Computed values

compound, symmetry, system, method, remark, ¹⁷⁷Hf A-tensor eigenvalue of smallest magnitude [MHz], ¹⁷⁷Hf principal hyperfine coupling constant (middle by magnitude) [MHz], largest-magnitude principal value of the ¹⁷⁷Hf hyperfine tensor [MHz]
monoclinic HfO2, -, "Sn atom occupying a Hf lattice site neighboring an Y atom occupying a Hf lattice site, charge +1, spin 1, about C1 symmetry, nucleus: Hf with 7 O at 2.01 to 2.34 Å, 3.8 Å from the atom with the most spin", hybrid DFT (HSE06), the isotropic part lacks core polarization, -11.9, -13.2, -13.7
ordered Hf0.5Zr0.5O2, Pc, "Si atom occupying a Hf lattice site neighboring a Si atom occupying a Hf lattice site, polar orthorhombic phase, Hf and Zr in alternate (001) planes, charge -1, spin 1/2, about C1 symmetry, nucleus: Hf with 7 O at 2.10 to 2.24 Å, 3.68 Å from the atom with the most spin", hybrid DFT (HSE06), hardly checked against measurements for such a metal; this charge is never the stable one; the isotropic part lacks core polarization, 12.8, 13.7, 14.1